GeLa₆S₂Te₃ [C2/m, No. 12], substitutional iodine on the tellurium site (I_{Te}) (site 2 of 2), 1 in 9
functional: r2SCAN meta-GGA
average DOS within approximately ±0.4 eV of the Fermi level: 0.456 states/eV per atom

AsGaInN [Pmm2, No. 25], neutral vacancy on the indium sublattice (V_{In}), 32-atom cell, from the pure elements
functional: TM
remark: doubtful: it includes the strain energy of another functional's geometry
E_form: 0.64 eV

La₆O₂Sn₃ [I4/mmm, No. 139], (101) face, 4.8 Å film
functional: r2SCAN meta-GGA
mean NN distance: 2.647 Å
vertical distance between the film's topmost and bottommost nuclei: 3.795 Å
min. internuclear distance: 2.326 Å

Mo₉Ta₂ [P1̄, No. 2]
functional: r2SCAN meta-GGA
average DOS within approximately ±0.4 eV of the Fermi level: 0.481 states/eV per atom

CuO₂Sn [P4mm, No. 99]
functional: DFT-LDA
remark: doubtful: it includes the strain energy of another functional's geometry
ΔE_mix vs. P4/nmm SnO and P4/nmm CuO: 48.23 meV atom⁻¹

AlMn₂Ti [P4/mmm, No. 123]
functional: PBEsol+DMFT
largest long-lived d-shell local moment in the paramagnetic state: 1.331 μ_B
largest instantaneous d-shell magnetic moment: 2.286 μ_B

FePt₆V₂ [P6̄2m, No. 189], neutral platinum antisite on the vanadium site (Pt_{V}), 27-atom cell
functional: GGA-PBEsol
remark: not the ground state
average outward displacement of the defect's nearest neighbors: 0.048 Å
largest displacement of a host atom: 0.075 Å

CoNi [P6̄m2, No. 187]
functional: BEEF-vdW
net magnetization: 1.21 μB per atom
measured: Co0.5Ni0.5 (alloy, Fm-3m): saturation moment per atom 1.14 μB